Simulation summary

Formula & Space group & Functional & Lattice constant a [Å] & Lattice constant c [Å] & Density [g/cm³] & Mean distance to the nearest neighbour [Å] & Shortest distance from S to its first shell of neighbours [Å] & Longest distance from S to its first shell of neighbours [Å] \\
\hline
Sn2S2SeTe & P3m1 & PBE+D3(BJ) & 3.790 & 12.15 & 5.580 & 2.704 & 2.619 & 2.628 \\